DFT results

Cu4Al3 (100) (C2/m), 4.2 Å slab by PW91 => average DOS within approximately ±0.2 eV of the Fermi level 0.389 states/eV per atom
MoAs2 (100) (I4/mmm), 8.4 Å slab by PBEsol => average DOS within approximately ±0.2 eV of the Fermi level 0.778 states/eV per atom
β1-Cu3Al (Fm-3m), (110) surface, 8.3 Å film by PBE => average DOS within approximately ±0.2 eV of the Fermi level 0.355 states/eV per atom
ordered PdSi0.5Ge0.5 (P2_1) by r2SCAN => average DOS within approximately ±0.2 eV of the Fermi level 0.287 states/eV per atom
D019 WIr3 (0001), 4.4 Å slab by PBEsol (remark: doubtful) => average DOS within approximately ±0.2 eV of the Fermi level 1.174 states/eV per atom
LaSb2 (110) (Cmce), 9.0 Å slab by PBEsol (remark: doubtful) => average DOS within approximately ±0.2 eV of the Fermi level 0.420 states/eV per atom
body-centered cubic Nb (110), 13.9 Å slab by PBEsol => average DOS within approximately ±0.2 eV of the Fermi level 1.375 states/eV per atom
AuCu3-type LaSn3 (111), 5.6 Å slab by PBEsol (remark: doubtful) => average DOS within approximately ±0.2 eV of the Fermi level 0.682 states/eV per atom
B2 CoTi (Pm-3m), (110) surface, 8.4 Å film by PBE => average DOS within approximately ±0.2 eV of the Fermi level 0.822 states/eV per atom, spin polarization P close to the Fermi level 16.51 %, maximum site-projected spin moment 0.608 μB
SnCuO2 (P4mm), ultrathin sheet, 2 monolayers by PBE+U (remark: doubtful) => average DOS within approximately ±0.2 eV of the Fermi level 0.289 states/eV per atom
TiNbRu2 (P4/mmm), (110) surface, 8.6 Å film by revPBE (remark: doubtful) => average DOS within approximately ±0.2 eV of the Fermi level 0.771 states/eV per atom
Ga (010) (Cmce), 7.6 Å slab by PBEsol => average DOS within approximately ±0.2 eV of the Fermi level 0.402 states/eV per atom
NiCuSb2 (P-3m1) by PBEsol => average DOS within approximately ±0.2 eV of the Fermi level 0.385 states/eV per atom, ⟨v_F⟩ 7.337 10⁵ m/s
Ti3CN2 (001) (Immm), 18.0 Å slab by PBE => average DOS within approximately ±0.2 eV of the Fermi level 0.378 states/eV per atom
RhGe (001) (Pnma), 9.7 Å slab by PBE => average DOS within approximately ±0.2 eV of the Fermi level 0.560 states/eV per atom
FeNiB (Ima2) by LDA => average DOS within approximately ±0.2 eV of the Fermi level 0.850 states/eV per atom, spin polarization P close to the Fermi level -34.18 %, maximum site-projected spin moment 1.548 μB